Computed values

Our DFT code (PBEsol) run on TiN: the TiN(001) surface with 1 N, 1 O and 2 H added, structure bcee9a finished: energy relative to the starting structure = 1.94 eV
r2SCAN-D4 run on [Ni(ZrF6)(pyrazine)2]_n (ε = +0.9%) finished: E_b(Xe) = 32.6 kJ/mol
PBE with harmonic transition-state theory and trapping run on hydrogen at 480 °C in tungsten with 10 vacancies per million lattice sites finished: decimal logarithm of the apparent diffusion coefficient in square metres per second = -12.22
VASP (PBE, initial state) run on dimer structure with H2N–Si(O)–Si–H bonding finished: Si 2p CLS (right atom) = -0.10 eV